triclinic Na13 Pb2 (P-1), (023) slab / r2SCAN / work function Φ 3.00 eV
rhombohedral Ga4 Ir2 Mn1 (R-3m), (01-15) slab / r2SCAN / work function Φ 4.66 eV
orthorhombic Cu1 Y3 (Pnma), (010) slab / r2SCAN / work function Φ 2.88 eV
Fe2Al9 (P21/c), (10-2) surface / r2SCAN / work function Φ 4.13 eV